DFT results

At the r2SCAN+rVV10 level, C7H15NO5 in #4 shows a mean atoms-in-molecules (AIM) charge on C of 0.48 e, a mean atoms-in-molecules (AIM) charge on H of 0.27 e, a mean atoms-in-molecules (AIM) charge on O of -1.25 e and a mean atoms-in-molecules (AIM) charge on N of -1.12 e.

At the r2SCAN meta-GGA level, Cs2AgPdO4 in #38 shows a mean atoms-in-molecules (AIM) charge on Cs of 0.87 e, a mean atoms-in-molecules (AIM) charge on Ag of 1.10 e, a mean atoms-in-molecules (AIM) charge on Pd of 1.01 e and a mean atoms-in-molecules (AIM) charge on O of -0.96 e.

At the r2SCAN meta-GGA level, LaCrSi in #62 shows a mean atoms-in-molecules (AIM) charge on La of 1.31 e, a mean atoms-in-molecules (AIM) charge on Cr of 0.30 e and a mean atoms-in-molecules (AIM) charge on Si of -1.61 e.

According to r2SCAN meta-GGA, Rh3Zn5 in #139 has a mean atoms-in-molecules (AIM) charge on Rh of -0.59 e and a mean atoms-in-molecules (AIM) charge on Zn of 0.35 e.

According to r2SCAN meta-GGA, K5TeO6 in #12 has a mean atoms-in-molecules (AIM) charge on K of 0.83 e, a mean atoms-in-molecules (AIM) charge on Te of 3.36 e and a mean atoms-in-molecules (AIM) charge on O of -1.25 e.

According to r2SCAN+rVV10, C8H17Cl4N3O4Sn in Ima2 has a mean atoms-in-molecules (AIM) charge on N of -1.15 e, a mean atoms-in-molecules (AIM) charge on H of 0.21 e, a mean atoms-in-molecules (AIM) charge on Sn of 2.31 e, a mean atoms-in-molecules (AIM) charge on C of 0.64 e, a mean atoms-in-molecules (AIM) charge on O of -1.25 e and a mean atoms-in-molecules (AIM) charge on Cl of -0.65 e.

At the r2SCAN meta-GGA level, HfPd6Sn in #123 shows a mean atoms-in-molecules (AIM) charge on Hf of 1.86 e, a mean atoms-in-molecules (AIM) charge on Pd of -0.45 e and a mean atoms-in-molecules (AIM) charge on Sn of 0.82 e.

At the r2SCAN meta-GGA level, ScAsTe in #62 shows a mean atoms-in-molecules (AIM) charge on Sc of 1.64 e, a mean atoms-in-molecules (AIM) charge on As of -0.62 e and a mean atoms-in-molecules (AIM) charge on Te of -1.02 e.

According to r2SCAN meta-GGA, YAu2Al5 in Immm has a mean atoms-in-molecules (AIM) charge on Y of 1.77 e, a mean atoms-in-molecules (AIM) charge on Au of -3.56 e and a mean atoms-in-molecules (AIM) charge on Al of 1.07 e.

At the r2SCAN meta-GGA level, Na2SrCeF8 in I-4m2 shows a mean atoms-in-molecules (AIM) charge on Na of 0.92 e, a mean atoms-in-molecules (AIM) charge on Sr of 1.72 e, a mean atoms-in-molecules (AIM) charge on Ce of 2.66 e and a mean atoms-in-molecules (AIM) charge on F of -0.78 e.

According to r2SCAN+rVV10, C10H9Cl2N3O5 in #2 has a mean atoms-in-molecules (AIM) charge on C of 0.66 e, a mean atoms-in-molecules (AIM) charge on H of 0.43 e, a mean atoms-in-molecules (AIM) charge on O of -1.21 e, a mean atoms-in-molecules (AIM) charge on N of -1.33 e and a mean atoms-in-molecules (AIM) charge on Cl of -0.22 e.

According to r2SCAN meta-GGA, AuScGeS3 in #63 has a mean atoms-in-molecules (AIM) charge on Au of 0.07 e, a mean atoms-in-molecules (AIM) charge on Sc of 1.88 e, a mean atoms-in-molecules (AIM) charge on Ge of 0.95 e and a mean atoms-in-molecules (AIM) charge on S of -0.96 e.

At the r2SCAN+rVV10 level, C19H11NO2RuS in P-1 shows a mean atoms-in-molecules (AIM) charge on N of -1.29 e, a mean atoms-in-molecules (AIM) charge on H of 0.06 e, a mean atoms-in-molecules (AIM) charge on Ru of 1.01 e, a mean atoms-in-molecules (AIM) charge on C of 0.12 e, a mean atoms-in-molecules (AIM) charge on O of -1.21 e and a mean atoms-in-molecules (AIM) charge on S of -0.23 e.

According to r2SCAN meta-GGA, Nb2Ni2In in #127 has a mean atoms-in-molecules (AIM) charge on Nb of 1.09 e, a mean atoms-in-molecules (AIM) charge on Ni of -1.01 e and a mean atoms-in-molecules (AIM) charge on In of -0.15 e.

At the r2SCAN meta-GGA level, monoclinic PrSc3(BO3)4 shows a mean atoms-in-molecules (AIM) charge on Pr of 2.32 e, a mean atoms-in-molecules (AIM) charge on Sc of 2.18 e, a mean atoms-in-molecules (AIM) charge on B of 2.42 e and a mean atoms-in-molecules (AIM) charge on O of -1.55 e.

According to r2SCAN meta-GGA, FePd9Al2 in #123 has a mean atoms-in-molecules (AIM) charge on Fe of 0.85 e, a mean atoms-in-molecules (AIM) charge on Pd of -0.48 e and a mean atoms-in-molecules (AIM) charge on Al of 1.74 e.

At the r2SCAN+rVV10 level, NH4H2PO3 in #14 shows a mean atoms-in-molecules (AIM) charge on N of -1.19 e, a mean atoms-in-molecules (AIM) charge on H of 0.35 e, a mean atoms-in-molecules (AIM) charge on P of 3.67 e and a mean atoms-in-molecules (AIM) charge on O of -1.53 e.

According to r2SCAN+rVV10, RaHgO2 in R-3m has a mean atoms-in-molecules (AIM) charge on Ra of 1.64 e, a mean atoms-in-molecules (AIM) charge on Hg of 0.74 e and a mean atoms-in-molecules (AIM) charge on O of -1.19 e.

At the r2SCAN meta-GGA level, VMoRh2 in #123 shows a mean atoms-in-molecules (AIM) charge on V of 1.08 e, a mean atoms-in-molecules (AIM) charge on Mo of 0.55 e and a mean atoms-in-molecules (AIM) charge on Rh of -0.82 e.

At the r2SCAN meta-GGA level, Pd4PtZn5 in P4/mmm shows a mean atoms-in-molecules (AIM) charge on Pd of -0.47 e, a mean atoms-in-molecules (AIM) charge on Pt of -0.69 e and a mean atoms-in-molecules (AIM) charge on Zn of 0.51 e.

At the r2SCAN meta-GGA level, Zr(AsO4)F in #12 shows a mean atoms-in-molecules (AIM) charge on Zr of 2.82 e, a mean atoms-in-molecules (AIM) charge on As of 2.92 e, a mean atoms-in-molecules (AIM) charge on O of -1.25 e and a mean atoms-in-molecules (AIM) charge on F of -0.75 e.

According to r2SCAN meta-GGA, La2Pd5Si3 in Cmc21 has a mean atoms-in-molecules (AIM) charge on La of 1.62 e, a mean atoms-in-molecules (AIM) charge on Pd of -0.81 e and a mean atoms-in-molecules (AIM) charge on Si of 0.27 e.

At the r2SCAN meta-GGA level, V2NiRh3 in #65 shows a mean atoms-in-molecules (AIM) charge on V of 1.18 e, a mean atoms-in-molecules (AIM) charge on Ni of -0.12 e and a mean atoms-in-molecules (AIM) charge on Rh of -0.75 e.

At the r2SCAN meta-GGA level, Sc5SbAs4 in #87 shows a mean atoms-in-molecules (AIM) charge on Sc of 1.66 e, a mean atoms-in-molecules (AIM) charge on Sb of -1.51 e and a mean atoms-in-molecules (AIM) charge on As of -1.69 e.